DFT results

crystal & system & functional & remark & effective correlation energy U (negative for negative-U behavior), charge state +1 [eV] & effective correlation energy U (negative for negative-U behavior), charge state 0 [eV] \\
\hline
As vacancy in the interfacial region between Al₂O₃ and the In-terminated InAs(001) substrate & d = 2.0 Å from interface 1 on the InAs side, upper InAs (001) face with cation termination contacting Al₂O₃, 4×In coordination & HSE06 & one site in one model; a nearby site is lower; a lower state of another sort isn't counted; includes a wider rearrangement of the stack; the defect moves or rebonds away from this site; not converged with the cell's size; a charge may be bound only by the small cell; this method missed its lab check & 1.08 & -0.08 \\